Formula, Symmetry, Method, Remark, Result
Ti5Fe4Ga, P4/mmm, r²SCAN, -, unscreened free-carrier plasma energy ħω_p 3.73 eV; lowest unscreened intraband plasma energy over electric-field directions 2.32 eV; position of the lowest plasmon resonance 15.53 eV; solar-weighted absorptance of an optically thick sample 44 %; luminous transmittance of a 10 nm thick film 23 %; hyperbolic bandwidth 0.00 eV
Cs2Zn3S4, Ibam, r2SCAN+rVV10, -, stiffness coefficient c44 24.0 GPa; stiffness coefficient c55 20.0 GPa; stiffness coefficient c66 25.9 GPa
Co2Ni5Ir2, P-1, r²SCAN, -, plasma energy 4.22 eV; RMS Fermi velocity 2.79 ×10⁵ m/s; resistivity–mean free path product (ρλ) 9.53 ×10⁻¹⁶ Ω m²; minimum plasma energy ħω_p 3.65 eV; maximum plasma frequency 4.74 eV; electrical resistivity times electron mean free path (ρ·λ) for transport along the best axis 8.17 ×10⁻¹⁶ Ω m²
Rb3CeAc2S6, C2/m, r2SCAN+rVV10, -, hull distance 4 meV per atom; crystal binding energy relative to isolated atoms 4.91 eV per atom; calculated density 4.58 g/cm^3; formation energy per atom including spin-orbit coupling -2.160 eV per atom
TiV2Ir5, Pbam, r²SCAN, -, nearest-neighbour bond length d(V–Ir) 2.58 angstrom; nearest-neighbour bond length d(Ti–Ir) 2.67 angstrom
Co2Pd6Cu, P-6m2, r²SCAN, -, reflectance at a wavelength of 450 nm 62 %; reflectance at a wavelength of 550 nm 64 %; reflectance at a wavelength of 633 nm 66 %; reflectance at a wavelength of 650 nm 67 %
SrPd4O8, R-3m, r²SCAN, -, Neel temperature 14 K; mean-field ordering temperature 35 K; paramagnetic Curie temperature θ_p -77 K
Rb3As2, C2/c, r2SCAN+rVV10, -, saturation magnetization 0.065 T; spin polarization at E_F -98 %
TiTaSe4, C2/m, r2SCAN+rVV10, -, ε′(633 nm) 0.36; imaginary part of the dielectric function at 633 nm 6.9
BaCa2Al, P4mm, r²SCAN, -, slope of ln(magnetic moment) vs. ln(volume) 1.21; hydrostatic bulk modulus 19.8 GPa
Sc3Co2Ge4, C2/m, r²SCAN, -, magnetic moment per atom 0.0 μ_B/atom
ZrNi15Zn4, P4/mmm, r²SCAN, -, ρ × λ (worst axis) 37.3 ×10⁻¹⁶ Ω m²; current spin polarization 23 %
C10H4O2S2, P2_1/c, r2SCAN+rVV10, -, 2p orbital population per C atom (occupied states) 2.7; occupied C 2p band center relative to the valence band maximum -4.70 eV; 1s orbital population per H atom (occupied states) 0.7; occupied H 1s band center relative to the valence band maximum -6.05 eV; 2p orbital population per O atom (occupied states) 4.6; occupied O 2p band center relative to the valence band maximum -3.07 eV
Zr6CuAl, I4/mmm, r²SCAN, -, unsigned quadrupole coupling constant (QCC) of Al 3.54 MHz; position of the highest-frequency peak in the aluminum NQR spectrum 1.06 MHz
Sn2Te3, Pnma, r2SCAN+rVV10, -, stiffness coefficient c11 24.4 GPa; stiffness coefficient c12 19.5 GPa; stiffness coefficient c13 10.3 GPa; stiffness coefficient c22 74.8 GPa; stiffness coefficient c23 13.4 GPa; stiffness coefficient c33 29.7 GPa
YbGeTeO6, P312, r²SCAN, -, magnetic moment per atom 0.0 μ_B/atom
Zn4Ga4Al3, P-1, r²SCAN, -, mean Bader atomic volume of zinc 16.9 Å3; mean Bader atomic volume of gallium 18.4 Å3; mean Bader atomic volume of aluminum 13.4 Å3
Y3Ni2PdIn3, P-62m, r²SCAN, -, ρ × λ (worst axis) 22.4 ×10⁻¹⁶ Ω m²
LaMg2Rh2, P4/mbm, r²SCAN, "metallic, and in good metals electrons carry most of the heat", B/G 4.05; longitudinal speed of sound 4.15 km/s; transverse sound velocity 1.79 km/s; average sound speed v_avg 2.02 km/s; Debye temperature (Θ_D) 227 K; minimum lattice thermal conductivity 0.61 W/mK
BaAg2TiO4, I222, r²SCAN, -, V_zz(Ti) 2.20 ×10²¹ V/m²; asymmetry parameter η of the Ti EFG tensor 0.54; unsigned quadrupole coupling constant (QCC) of Ti 13.1 MHz; position of the highest-frequency peak in the titanium NQR spectrum 2.73 MHz; V_zz(O) 4.14 ×10²¹ V/m²; asymmetry parameter η of the O EFG tensor 0.27
Sr3In4Al2, C2/m, r²SCAN, -, bulk modulus 40 GPa
FrGaP, Immm, r2SCAN+rVV10, -, Ga 4s projected DOS at the Fermi level (states/eV per Ga atom) 0.012; Ga 4p projected DOS at the Fermi level (states/eV per Ga atom) 0.42; P 3p projected DOS at the Fermi level (states/eV per P atom) 0.29
Ba3Sc2Sb4, C2/m, r2SCAN+rVV10, -, "m*_DOS (electrons) 5.5 mₑ; effective density of states in the conduction band at room temperature 3.3e+20 cm^-3; energy difference between the first and second conduction bands 0.07 eV; effective mass (holes) 0.57 mₑ; m*_DOS,h 1.0 mₑ; hole effective density of states (Nv) at room temperature 2.5e+19 cm^-3"
CsCoNpSe3, Cmcm, r2SCAN+rVV10, -, electron effective mass along c 1.0 mₑ; electron effective mass along the a axis 2.3 mₑ; b-axis electron effective mass 44 mₑ
GdNi2, Fd-3m, r²SCAN, -, σ_abs/V for a small spherical nanoparticle in water at λ = 400–700 nm 13 μm²/μm³; σ_abs/V for a small spherical nanoparticle in water at λ = 700–1350 nm 3.6 μm²/μm³
Ba2OSe, Cmc2_1, r2SCAN+rVV10, -, ΔH_f -2.5 eV per atom
Y2NiRhAl4, Amm2, r²SCAN, -, volume per atom 18 A^3/atom
PtAu, Cmmm, r²SCAN, -, σ_abs/V for a small spherical nanoparticle in water at λ = 400–700 nm 19 μm²/μm³; σ_abs/V for a small spherical nanoparticle in water at λ = 700–1350 nm 3.3 μm²/μm³
Pd2AgSb, Fm-3m, r²SCAN, -, G 24.7 GPa; modulus of elasticity 69.6 GPa; Poisson's coefficient ν 0.41; calculated density 10.7 g/cm^3; hydrostatic bulk modulus 129 GPa; universal elastic anisotropy index 4.2
NaScF4, P3_1, r²SCAN, -, m* of holes parallel to the (001) plane 49 mₑ; hole effective mass along the c axis 19 mₑ
MgSb2F12, P-1, r2SCAN+rVV10, -, bulk modulus 27 GPa
Mg3Zr2Ti2, Cmmm, r²SCAN, -, calculated electronic band gap 0.0 eV